First-principles data

With r²SCAN, we obtain for copper chromium diselenide (CuCrSe2) [R3m, No. 160] an rms vibrational amplitude of copper along a single axis at T = 0 K of 0.054 Å, an rms vibrational amplitude of chromium along a single axis at T = 0 K of 0.043 Å and an rms vibrational amplitude of selenium along a single axis at T = 0 K of 0.040 Å.
Calculations on holes in RuAsP [Pmn21, No. 31] with HSE06 + spin-orbit coupling yield a maximum PF/τ at room temperature of 27 ×10¹⁰ W/(m K² s), a maximum PF/τ at 600 K of 77 ×10¹⁰ W/(m K² s) and a maximum PF/τ at 900 K of 120 ×10¹⁰ W/(m K² s).
Calculations on BeSeO3·H2O [P212121] with r²SCAN yield a refractive index n_a (E ∥ a) of 1.617, a refractive index n_b (E ∥ b) of 1.709 and a n (E ∥ c) of 1.688.
Calculations on Al2GeO4 [Ama2] (at 300 K) with r²SCAN yield an a-axis lattice thermal conductivity of 10 W/m·K, a LTC along the b-axis of 9.4 W/m·K and a lattice thermal conductivity along [001] of 15 W/m·K.